Calculated properties

Calculations on potassium peroxide (K<sub>2</sub>O<sub>2</sub>) (space group No. 64) with r²SCAN yield an O quadrupolar coupling constant C<sub>Q</sub> (absolute value) of 18.5 MHz and a maximum oxygen nuclear quadrupole resonance (NQR) frequency of 5.55 MHz.